Formula	System	Theory	Remark	Reaction energy per molecule (from the uncoated surface and the gas, negative if favourable) [eV]	Work function of the uncoated surface [eV]
clean silver (111) surface	ordered monolayer of the alkyne C8H6 (R-C≡CH → RCC* + ½ H2, R = phenyl), Γ = 3.97 molecules nm⁻², 2/cell	BEEF-vdW on rev-vdW-DF2 geometries	not checked against measurements	0.02	4.67